Within HSE06, monoclinic CmTiO3Cl (C2/m) is found to have a calculated VBM–CBM gap of 4.47 eV.
trigonal CsCaInBr6 (P312) was studied in HSE06, where its calculated VBM–CBM gap equals 4.12 eV.
Pb2(C2O4)Br2 (C2/m) was studied in HSE06, where its calculated VBM–CBM gap equals 3.80 eV.
Within r²SCAN+U+rVV10, K2CrBr6 (Fm-3m) is found to have a calculated VBM–CBM gap of 0.00 eV.